We ran LDA+U on O6Si2Ti (space group C2) (remark: doubtful) and found that its mean electron mass is 3.86 electron masses.
When Si2GeSn (space group Pmm2) (+1% biaxial strain in the (001) plane) is calculated with LDA, the energy relative to the unstrained cell is 1.726 meV/atom and the mean in-plane stress, positive in tension is 1.227 GPa.
We ran HSE06 on Ga4AlAsPSb3 (space group P1) and found that its computed band gap is 1.0 eV.
When OSb2Y4 (space group I4/mmm) is calculated with LAK, the density of states within about 0.2 eV of the Fermi level is 0.421 states/eV per atom.
When AlMnPtTa (space group F-43m) is calculated with SevenNet-0 (machine-learned potential), the bulk modulus is 187 GPa.
When a sheet of HfWSe2Te2 is calculated with LDA (remark: doubtful), the work function is 5.1 eV.
We ran MACE-MPA-0 (machine-learned potential) on CoIrNiSi6 (space group P3m1) and found that its lowest optical phonon at the zone centre (negative if imaginary) is 64.67 cm⁻¹.
When Ba2BiTaS6 (space group Fm-3m) (at 2 GPa) is calculated with PBEsol, the lattice constant a is 10.04 Å, the density is 5.616 g/cm³, the mean distance to the nearest neighbour is 2.646 Å, the shortest distance from S to its first shell of neighbours is 2.389 Å, the longest distance from S to its first shell of neighbours is 2.634 Å and the change in volume is -2.686 %.
When cubic PbTiO3 (space group Pm-3m) is calculated with r2SCAN, the computed smallest direct gap is 1.965 eV.
We ran MS2 on a two-dimensional crystal of F2Na (remark: doubtful) and found that its work function is 6.1 eV.
We ran PBEsol on a two-dimensional crystal of PbS2Sn (in-plane εxx = εyy = +0.75%) (remark: doubtful) and found that its mean electron mass is 0.21 electron masses.
When SrBaMg4Sb4 (space group P2/m) is calculated with PBEsol+U (remark: doubtful), the mean electron mass is 0.29 electron masses.